First-principles data

crystal & system & method & remark & result \\
\hline
(0001)-oriented alpha-quartz SiO$_2$ substrate with 9.7 geminal surface hydroxyls per nm² & ordered monolayer of the silanetriol C11H26O3Si (O-H* + R-Si(OH)3 → O-Si(OH)2R* + H2O, R = undecyl) & rev-vdW-DF2 & not checked against measurements; the silanes aren't cross-linked; a small difference, which magnifies errors; at one density or more, includes a rearrangement of the surface & incremental reaction energy per added molecule (3.25 → 4.87 nm⁻², negative if exothermic) -1.3 eV \\
pristine Mo(110) & ordered monolayer of the carboxylic acid C12H24O2 (R-COOH → RCOO* + ½ H2, R = undecyl) & optB88-vdW on rev-vdW-DF2 geometries & not checked against measurements; a small difference, which magnifies errors; at one density or more, a carboxylate has bent over, and binds through its carbon too & incremental reaction energy per added molecule (3.58 → 4.09 nm⁻², negative if exothermic) -3.1 eV; incremental reaction energy per added molecule (4.09 → 4.77 nm⁻², negative if exothermic) -3.6 eV \\